formula  system  theory  remark  d_min(In–N) [Å]  distance from In to its farthest bonded N neighbor [Å]  shortest adsorbate–surface In–O distance [Å]  length of the longest bond from indium to surface oxygen [Å]  vertical offset Δz from the highest non-H atom of the pre-adsorption surface [Å]
bare amorphous InGaZnO4  In atom (bonded to 3 N, and to 2 O of the surface) of intact adsorbed In(NMe2)3, coverage 0.86 per nm²  r²SCAN+rVV10  one small patch, and a learned potential made the glass  2.24  2.31  2.14  2.18  0.1